With PBE, we obtain for HfTiSi2 (space group P2_1/m) a shortest interatomic contact of 2.428 Å.
Calculations on TaAs2 (space group C2/m) with PBEsol yield a shortest interatomic contact of 2.441 Å.
With PBE, we obtain for Ag3O4 (space group P2_1/c) a shortest interatomic contact of 2.058 Å.
With PBE, we obtain for Pb2SnS3 (space group P2_1/m) a shortest interatomic contact of 2.819 Å.
With r2SCAN, we obtain for MgCdZn2S4 (space group Cm) a shortest interatomic contact of 2.316 Å.
Calculations on CoAg2Cu (space group C2/m) with PBEsol yield a shortest interatomic contact of 2.675 Å.
Calculations on Co4Pt2Ni (space group C2/m) with PBEsol yield a shortest interatomic contact of 2.358 Å.
Calculations on SnPbSi3CGe4 (space group Cm) with PBE yield a shortest interatomic contact of 1.913 Å.
With PBE, we obtain for Ru3Rh4 (space group C2/m) a shortest interatomic contact of 2.636 Å.
Calculations on SnSiO4 (space group Pc) with PBEsol yield a shortest interatomic contact of 1.633 Å.
With r2SCAN, we obtain for ZnSiPAs (space group Cc) a shortest interatomic contact of 2.260 Å.
With PBEsol, we obtain for W6Mo (space group C2/m) a shortest interatomic contact of 2.723 Å.